HSE06 hybrid DFT predicts that the point defect V$_{Cd}^{0}$ in CdZn$_{3}$Te$_{4}$ (space group No. 115) (32-atom cell, chemical potentials of the pure elements) (remark: doubtful: it includes the strain energy of another functional's geometry) has a formation energy E$_{f}$ of 3.0 eV.